Calculated properties

Task: estimate the r²SCAN+rVV10 result for NaMgPO4 (I-4).
Answer: static relative permittivity 5

Task: estimate the r²SCAN result for lanthanum oxyiodide (No. 129).
Answer: electronic dielectric constant 4.52